First-principles data

compound	space group	theory	result
TiNbAs	Pnma	DFT (r2SCAN)	mean Bader basin volume (Ti) 11.7 Å³; mean Bader basin volume (Nb) 16.9 Å³; mean Bader basin volume (As) 21.4 Å³
SrOs₂O₈	C2/m	r2SCAN+rVV10	mean Bader basin volume (Sr) 17.9 Å³; mean Bader basin volume (Os) 12.4 Å³; mean Bader basin volume (O) 16.7 Å³